DFT results

Within r2SCAN+U, Ni<sub>2</sub>CdRb<sub>3</sub>F<sub>9</sub> (space group P-3m1) is found to have an electron DOS mass m<sub>de</sub> of 3.1 m₀, an effective density of states at the conduction band edge at room temperature of 1.3e+20 cm^-3, a splitting between the lowest CB and the next like-spin CB of 0.23 eV and a valence-band separation E<sub>v1</sub> − E<sub>v2</sub> within the VBM spin channel of 0.00 eV.
Within r2SCAN, Ta2BP (space group P63/mmc) is found to have a real part of the dielectric function at 633 nm of 3.0 and an imaginary part of the dielectric constant at a wavelength of 633 nm of 20.
Within r2SCAN+U, Fr2MnF5 (space group P4/mmm) is found to have a net spin moment of 0.00 μB per atom.
Within r2SCAN+rVV10, C<sub>6</sub>H<sub>4</sub>Cl<sub>2</sub>O<sub>2</sub> (space group P2<sub>1</sub>/c) is found to have a computed VBM–CBM gap of 3.96 eV.
C<sub>20</sub>H<sub>14</sub>F<sub>4</sub>O<sub>4</sub> (space group P-1) was studied in r2SCAN+rVV10 shifted to the HSE06 gap, where its refractive index for 589 nm light polarised at an angle of 31° to the a-axis equals 1.49, its principal index of refraction at λ = 589 nm with vibration direction 39° from c equals 1.82 and its real part of the refractive index at 589 nm with the electric field 26° off the b axis equals 2.11.
Within r2SCAN, AcLaO<sub>2</sub>Se (space group I4mm) is found to have an ab-plane hole mass of 0.63 m₀ and a c-axis hole mass m<sub>h</sub>,c of 2.9 m₀.
Ag<sub>5</sub>Y<sub>4</sub>Ca (space group P4/mmm) was studied in r2SCAN, where its 11 component of the elastic stiffness tensor in Voigt notation equals 93.9 GPa, its 12 component of the elastic stiffness tensor in Voigt notation equals 47.5 GPa, its 13 component of the elastic stiffness tensor in Voigt notation equals 47.4 GPa, its 33 component of the elastic stiffness tensor in Voigt notation equals 94.7 GPa, its 44 component of the elastic stiffness tensor in Voigt notation equals 29.0 GPa and its 66 component of the elastic stiffness tensor in Voigt notation equals 31.4 GPa.
Within r2SCAN, Rh<sub>2</sub>Ca<sub>3</sub>Ge<sub>7</sub> (space group Cmmm) is found to have an electric field gradient V<sub>zz</sub> at Rh of -3.99 ×10²¹ V/m² and a η of the EFG at Rh of 0.14.